Q: What does r²SCAN give for ordered Ba2Sb0.25P0.75 (space group Amm2)?
A: The average distance from P to its 9 nearest neighbors is 3.520 Å.